Computed values

According to GGA-PBE, Sn₂ZrPb₃O₉ in Pmm2, no. 25 has an energy of formation of -1.75 eV/atom.
At the GGA-PBEsol level, a sheet of MoSe2 shows a lowest optical phonon at the zone centre (negative if imaginary) of 155.6 cm⁻¹.
According to HSE06@PBE, Ge₄SSe₂Te in Pm, no. 6 (under uniaxial strain of +1.5% in the [010] direction) has a computed band gap of 0.84 eV.
At the MACE-MPA-0 (machine-learned potential) level, Pb₂SeTe in P2/m, no. 10 (ordered P2/m structure) shows an energy relative to the Pm order of 0.865 meV/atom.